Calculated properties

LDA gives tetragonal TiLi<sub>5</sub>NAs<sub>2</sub> [P4/mmm, tetragonal] an enthalpy of formation of -0.84 eV atom⁻¹.
LDA predicts that orthorhombic NiPt<sub>5</sub>Si<sub>3</sub> [Amm2, orthorhombic] (remark: doubtful: it includes the strain energy of another functional's geometry) has an enthalpy of formation of -0.64 eV atom⁻¹.